Calculated properties

| formula | symmetry | case | theory | remark | result |
|---|---|---|---|---|---|
| MgAs₂ | Pna2₁ | - | DFT-r2SCAN | - | volume per atom 26.9 Å^3/atom |
| Rh2CuAl | P4/mmm | on the lattice of Ni2CuAl | DFT-PBEsol | - | DOS within ~0.2 eV of EF 0.959 states/eV per atom; Fermi-surface average of vF 3.479 10⁵ m/s; direction-averaged Drude plasma frequency 6.199 eV; free-carrier plasma energy in the ab plane 6.246 eV; c-axis unscreened plasma energy 6.104 eV; direction-averaged ρλ 5.820 10⁻¹⁶ Ω m² |
| Ca₂ThTe₃S | Amm2 | - | DFT-HSE06 | doubtful: it includes the strain energy of another functional's geometry | formation energy referenced to the Cmmm phases of Ca₂ThTe₄ and Ca₂ThS₄ 4.639 meV atom⁻¹ |
| NbFe₂In | Fm3̄m | - | DFT-r2SCAN | - | volume per atom 14.1 Å^3/atom |
| GeO₂ | C2 | - | DFT-r2SCAN | - | mean Ge–neighbor distance (4 nearest neighbors) 1.743 Å |
| B5Al2P4As3 | R3m | - | DFT-PBEsol | - | DOS within ~0.4 eV of EF 0.121 states/eV per atom; shear modulus (VRH average) 60.41 GPa; Hill Young's modulus EH 153.8 GPa; elastic constant C11 194.1 GPa; elastic constant C12 31.04 GPa; elastic constant C13 81.41 GPa |
| SrLa₂S₂H₄ | I4/mmm | - | DFT-r2SCAN | - | volume per atom 17.6 Å^3/atom |
| ZrGa2Ge | P4/mmm | - | PET-MAD-S 1.6 (machine-learned potential) | doubtful: it relaxed to a cell whose proportions differ from the given one's by over 8% | shear modulus (VRH average) 23.87 GPa; Hill Young's modulus EH 65.77 GPa; elastic constant C11 150.4 GPa; elastic constant C12 73.36 GPa; elastic constant C13 71.63 GPa; elastic constant C33 97.01 GPa |
| BaSiF₆ | R3̄m | - | DFT-PBEsol | - | bulk modulus B 61 GPa |
| In₂Ga₂AlSb₅ | R3m | - | DFT-PBEsol | - | volume per atom 31.1 Å^3/atom |
| YAl3O6 | R3 | - | HISS | - | volume per atom 9.5 Å^3/atom |
| KLuO₂ | P6₃/mmc | - | DFT-PBEsol | without LO-TO splitting | highest-frequency Γ mode without LO–TO splitting 499 cm-1 |